Calculated properties

Formula & Space group & Case & Method & Remark & Result \\
\hline
yttrium at the coincidence-lattice interface of copper (111) with the oxygen-terminated (0001) face of α-quartz SiO$_2$ & - & most stable site, one solute atom per 0.66 nm², matched at 4:1 surface cells, rotated by 0°, SiO2 strained by 2.8% and 2.8% & r²SCAN & an idealized interface, with no sites tried inside the SiO2 & shortest Y-O distance from the solute 2.12 Å; shortest Y-Cu distance from the solute 2.77 Å; Bader charge of the Y solute 2.16 e; Voronoi volume of the Y solute 14.3 Å³ \\
atomic Si adsorbed on Si-terminated PtSi(011) (axes b < a < c) precovered with 15.8 Si per nm² & - & 1.58 nm² cell & rev-vdW-DF2 & the search may have missed a lower arrangement of the layer & net Bader charge on the adsorbate 0.23 e; work function change on adsorption -0.02 eV; highest harmonic wavenumber of the adsorbate 299 cm-1 \\
reaction Al(CH3CH(CH2)CH3)3* → Al(CH3CH(CH2)CH3)2* + CH3CH(CH2)CH3* on Al-terminated RuAl(100) precovered with 1.9 tmm per nm² & - & 1.61 nm² cell, tmm: trimethylenemethane & RPBE//rev-vdW-DF2 & the reactant is unbound in this method, so this means little & activation barrier from the adsorbed reactant 1.60 eV \\
amorphous In-Zn mixed oxide with a molar In-to-Zn ratio of 1:2 & - & O atom (neighbours Zn at 1.88 Å (which has 3 O), Zn at 1.99 Å (4 O), Zn at 2.14 Å (4 O), In at 2.20 Å (6 O); 3.05 Å from the defect) at an O vacancy (charge +2; the missing O was bonded to 4 Zn; nearest metals Zn at 2.0 Å, Zn at 2.1 Å, Zn at 2.3 Å, Zn at 2.5 Å and Zn at 3.5 Å), 1 eV broadening, energy scale calibrated to ZnO's measured peak & r2SCAN with a full core hole & not checked against measurements; a learned potential made the glass; includes a lasting rearrangement of the glass & peak cross-section of the O K-edge absorption (1st of 2 peaks) 1.11 Mb; peak cross-section of the O K-edge absorption (2nd of 2 peaks) 0.76 Mb \\
RhSi & Pnma & point defect $\mathrm{Ta_{Rh}}$, rich limits set by the pure elements or spontaneous vacancies, ignoring other compounds & r²SCAN & not checked against measurements; may not be converged with the cell's size & solution energy (Rh-rich, Ta from bulk Ta) 2.01 eV; solution energy (Si-rich, Ta from bulk Ta) 0.31 eV \\
bare Ir(111) & - & surface Ir atom (bonded to 9 Ir, and to Hf of the adsorbate; 0.1 Å above the adsorbate-free surface's top heavy atom; one of 2 alike) beside intact adsorbed HfCp(NMe2)3, coverage 0.98 per nm² & PBEsol ΔSCF on r2SCAN+rVV10 geometries & its lab check passed, but had no case like this; partly dissociated, with a bond stretched by over 18% & core-level Ir 4f7/2 binding energy (from the Fermi level, calibrated to one measured line) 60.30 eV; core-level Ir 4f7/2 binding-energy shift (relative to the substrate's own line) -0.50 eV \\
the gas-phase abstraction Zn(CH3)2 + O → Zn(CH2)(CH3) + OH & - & - & CCSD(T)//ωB97X-D3(BJ) & the same calculation in ωB97M-V missed its lab check on activation energies; the saddle lies below the separated products; its basis overbinds saddles with such heavy atoms, so the barrier is probably too low & activation enthalpy at 298 K (from separated reactants, triplet path) -47.4 kJ/mol \\
c-BAs & - & point defect $\mathrm{Mo_{i}}$, neutral, 1e20 defects/cm³ & PBEsol (partly with r2SCAN force constants) + T-matrix and Boltzmann transport & the same calculation in r2SCAN missed its lab check; from a small supercell, whose images affect the defect strongly; the force constants are rough & reduction of the lattice thermal conductivity at 300 K 93 %; added thermal resistivity at 300 K 10 m K/kW \\
Mo$_3$Al & Pm-3n & point defect $\mathrm{He_{i}}$, another low site, He next to 3 Mo and 1 Al, 1.68 Å from the nearest ideal Al site & r²SCAN & not checked against measurements & relative energy (above r2SCAN's most stable site, which has He next to 3 Mo and 2 Al; without zero-point energy) 0.17 eV \\
diamond-cubic Ge & Fd-3m & ($\mathrm{Al_{Ge}}$–$\mathrm{F_{i}}$) defect complex, at the measured lattice, charge -2, C3v symmetry, local vibrational mode: the 2nd highest of 2, 2-fold degenerate & r²SCAN & - & share of the mode's kinetic energy (on the defect's Al) 0.78; share of the mode's kinetic energy (on a Ge 2.44 Å from the defect's Al, the highest in share of 3 such) 0.07; share of the mode's kinetic energy (on a Ge 2.44 Å from the defect's Al, the 2nd highest in share of 3 such) 0.07; share of the mode's kinetic energy (on a Ge 2.44 Å from the defect's Al, the 3rd highest in share of 3 such) 0.07 \\
Pb-substituted perovskite CaTiO$_3$ (2 Pb on Ca sites per 8 formula units) & - & one quasi-random cell, stress-free, space group P42mc & r2SCAN+rVV10 & not checked against measurements & mean bond length of Ti 1.938 Å; shortest bond of Ti 1.824 Å; effective coordination number of Ti 5.5 \\
amorphous Ga-Zn mixed oxide with a molar Ga-to-Zn ratio of 1:5 & - & O vacancy holding one H (charge -1; with two electrons trapped on metals) & r²SCAN & not checked against measurements; a learned potential made the glass; with the core hole its sign may differ; some sites may ionize in a larger cell; some sites aren't minima in HSE06; most sites are probably less stable than at charge +1 & scatter (1σ) of the initial-state O 1s binding-energy shift (among 25 sites, each averaged over the O within 4 Å of the defect, relative to the same atoms without it) 0.08 eV \\
(100) face of ZnCl$_2$ in the δ phase & - & reaction Zn* + Cl* + H2O(g) → Zn(OH)* + HCl(g) at a top Zn atom (originally bonded to 4 Cl), 1.82 nm² cell & rev-vdW-DF2//r2SCAN+rVV10 & not checked against measurements & reaction energy of the ligand's uptake 0.40 eV \\
(101)-oriented alpha-cristobalite SiO$_2$ with 4.9 Q3 Si-OH surface sites per nm² & - & band of the O-H stretch of weakly hydrogen-bonded OH bonded to Si (one mode per cell) at the reacting site before the step O-Ru(C5H5)* + H2O → O-Ru(OH)* + CpH (earlier: RuCp2 binds at O-H and loses Cp as CpH), 1.6 nm² cell & rev-vdW-DF2 & such values missed their lab check in r2SCAN+rVV10 & harmonic wavenumber 3527 cm-1 \\
the reaction Al(CH3)3* + CuCl* → Al(CH3)3Cl* + Cu* on Al/Cu-terminated η2-CuAl(001) (axes b < c < a) & - & - & rev-vdW-DF2 & this method missed its lab check; only an estimate, as no saddle converged; further bonds break past the saddle & activation barrier from the separately adsorbed reactants 0.70 eV \\
RhAl & Pm-3m & point defect $\mathrm{Na_{Rh}}$ & RPBE on r2SCAN geometries & not checked against measurements & solution energy (against bulk Na and bulk Rh) 3.76 eV \\
perovskite SrZrO3 with 1 In for Zr and 1 F for O in 8 formula units & - & lowest arrangement found, stress-free, space group P1, pseudocubic axes a ≤ b ≤ c, single domain at 0 K and fixed strain & r2SCAN+rVV10 with PBEsol's Born charges and ε∞ & this method missed its lab check & lowest principal static permittivity 26.2; middle principal static permittivity 29.4; highest principal static permittivity 32.7 \\
dissociation of adsorbed H$_2$ into 2 adsorbed H on Al/Ni-terminated NiAl(110) precovered with H at 14.9 atoms/nm² & - & 0.94 nm² cell & r2SCAN+rVV10//rev-vdW-DF2 & the same calculation in rev-vdW-DF2 missed its lab check on clean surfaces' barriers; the layer rearranges into a higher form than its reference, and a lower one may exist; DFT didn't follow the whole path & reverse activation barrier from the separately adsorbed products 0.71 eV \\
non-crystalline In–Ga–Zn oxide with [In]:[Ga]:[Zn] = 4:2:3 & - & O atom (neighbours Ga at 1.88 Å (which has 4 O), Zn at 1.97 Å (4 O), Zn at 2.08 Å (4 O), In at 2.18 Å (6 O)), defect-free, quenched sample 5, 1 eV broadening, energy scale calibrated to ZnO's measured peak & r2SCAN with half a core hole & not checked against measurements; a learned potential made the glass & peak cross-section of the O K-edge absorption (1st of 3 peaks) 1.01 Mb; peak cross-section of the O K-edge absorption (2nd of 3 peaks) 1.20 Mb; peak cross-section of the O K-edge absorption (3rd of 3 peaks) 0.59 Mb \\
alpha-Al$_2$O$_3$ & - & interstitial Pt ($\mathrm{Pt_{i}}$) diffusion, path: the lowest for long-range travel, charge 0 & GGA-PBEsol & depends on the cell's size; a rival form or path lies close; not checked against measurements & migration volume (positive if pressure raises the barrier) 0.5 Å³; slope of the migration barrier with tensile biaxial strain in the (001) plane -57 meV/%; slope of the migration barrier with tensile strain under uniaxial stress along [100] (minimum over orientations) -62 meV/%; slope of the migration barrier with tensile strain under uniaxial stress along [100] (maximum over orientations) 10 meV/% \\
pristine GaAs (110) facet & - & O atom (bonded to O, and to As of the surface) of intact adsorbed O2, coverage 0.74 per nm² & r2SCAN+rVV10 & a bond of the surface opens & bond length O-O 1.50 Å; bond length O-As (to the surface) 1.87 Å; height above the adsorbate-free surface's top heavy atom 0.3 Å \\
amorphous HfO2 with 6.7 F per nm² & - & C atom (bonded to 2 H and 2 C; one of 2 alike) of intact adsorbed Ru(EtCp)2, coverage 0.84 per nm² & r2SCAN+rVV10 & one small patch, and a learned potential made the glass; the surface is metastable, as it has a lower form & bond length C-H 1.10 Å; shortest bond length C-C 1.49 Å; longest bond length C-C 1.52 Å; height above the adsorbate-free surface's top heavy atom -0.2 Å \\
zinc-blende BN & - & point defect $\mathrm{Si_{i}}$, charge +2, no free-carrier scattering & HSE06 (partly with r2SCAN force constants) + T-matrix and Boltzmann transport & the same calculation in r2SCAN missed its lab check on dopants that give free carriers; the defect's scattering is probably a little low; rough, as it's largely extrapolated to long waves; from a small supercell, whose images affect the defect strongly & lattice thermal conductivity at 300 K (1e21 defects/cm³) 60.5 W/(m K) \\
gas-phase reaction HfCpCl3 + Si(OH)(NH2)3 → Hf(OSi(NH2)3)CpCl2 + HCl & - & second reactant: a molecular model of a silanol on nitride; surface modeled: silicon nitride & ωB97M-V//ωB97X-D3(BJ) & not checked against measurements; the new group bends back onto the metal, which a surface may not allow & reaction enthalpy at 298 K -21.4 kJ/mol; Gibbs energy of reaction at 100 °C and 1 bar 4.2 kJ/mol; Gibbs energy of reaction at 200 °C and 1 bar 11.6 kJ/mol; Gibbs energy of reaction at 300 °C and 1 bar 18.9 kJ/mol; Gibbs energy of reaction at 400 °C and 1 bar 26.4 kJ/mol \\
gaseous WCl5(OtBu) & - & name: (tert-butoxo)pentachlorotungsten & ωB97M-V without VV10//ωB97X-D3(BJ) & not checked against measurements & mean static electronic polarizability 27.1 Å³ \\
non-crystalline In–Ga–Zn oxide with [In]:[Ga]:[Zn] = 5:1:6 & - & O atom (of a hydroxyl; neighbours Zn at 2.04 Å (which has 4 O), Zn at 2.22 Å (5 O), In at 2.52 Å (6 O); H at 0.970 Å; 0.97 Å from the defect) at interstitial H (charge +1; as a hydroxyl; nearest metals Zn at 2.4 Å, Ga at 2.6 Å, Zn at 2.6 Å, Zn at 2.7 Å and In at 2.8 Å), 1 eV broadening, energy scale calibrated to ZnO's measured peak & LAK with a full core hole on r2SCAN geometries & not checked against measurements; a learned potential made the glass & peak cross-section of the O K-edge absorption (1st of 2 peaks) 1.43 Mb; peak cross-section of the O K-edge absorption (2nd of 2 peaks) 0.58 Mb \\
pristine GaN (10-10) facet & - & intact adsorbed Ti(NMe2)4, coverage 1.01 per nm² & r2SCAN on r2SCAN+rVV10 geometries & partly dissociated, with a bond stretched by over 18% & shift of the vacuum level by the adsorbate (relative to the adsorbate-free surface) -1.46 eV \\
MgO & Fm-3m & point defect $\mathrm{Ga_{Mg}}$, net spin 0 μB at charge +1 and 1 μB at charge 0 & r²SCAN & one charge is never the lowest (negative U); such energies were too low in their lab check & vertical photoionization energy (electron release from charge 0) 2.34 eV; vertical emission energy if radiative (hole capture at charge 0) 3.35 eV \\
aqueous-phase scission of the tin–oxygen bond in Sn(OH)-OSnOH (a molecular model for SnO) by HCl & - & 3 further explicit waters, etchant at 1 mol/L, its parts already together, a path on which the metal first binds the new group & PBE0-D3(BJ)/SMD//B3LYP-D4 & this method missed its lab check; the change with temperature is unreliable; rough, as its top isn't a saddle; the metal has fewer neighbors than in many solids, so may react far more easily than its film; the metal may hold too few waters; ωB97M-V's barriers on metals are below measured ones; forms with a further bridge, which can be much lower, were left out & log10 of the Eyring rate per bond in s⁻¹ (80 °C, 1 mol/L of preassociated etchant) 9.5 \\
In/Ta-substituted CaTiO$_3$ in the perovskite structure (1 Ti-site In and 1 Ti-site Ta per 8 f.u.) & - & lowest arrangement found, stress-free, space group P1, pseudocubic axes a ≤ b ≤ c & PBEsol on r2SCAN+rVV10 geometries & not checked against measurements & mean Born effective charge of Ca along a 2.41 e; mean Born effective charge of Ca along b 2.44 e; mean Born effective charge of Ca along c 2.49 e; mean Born effective charge of Ti along a 6.48 e; mean Born effective charge of Ti along b 6.35 e; mean Born effective charge of Ti along c 6.38 e \\
InF3(01-12) & - & reaction In(dmae)2* + F* → In vacancy + InF(dmae)2(g) (dmae = 2-dimethylaminoethoxide) at a top In atom (originally bonded to 6 F), 1.17 nm² cell & rev-vdW-DF2//r2SCAN+rVV10 & not checked against measurements & desorption energy of the etch product 4.28 eV \\
gaseous MoCl3(OMe) & - & name: trichloro(methoxo)molybdenum & G0W0@ωB97X-D3(BJ)//ωB97X-D3(BJ) & not checked against measurements & binding energy of occupied level 1 (counted from the highest, with levels of like energy grouped) 8.7 eV; binding energy of occupied level 2 (counted from the highest, with levels of like energy grouped) 11.3 eV; binding energy of occupied level 3 (counted from the highest, with levels of like energy grouped) 11.6 eV; binding energy of occupied level 4 (counted from the highest, with levels of like energy grouped) 11.7 eV; binding energy of occupied level 5 (counted from the highest, with levels of like energy grouped) 11.9 eV; binding energy of occupied level 6 (counted from the highest, with levels of like energy grouped) 12.0 eV \\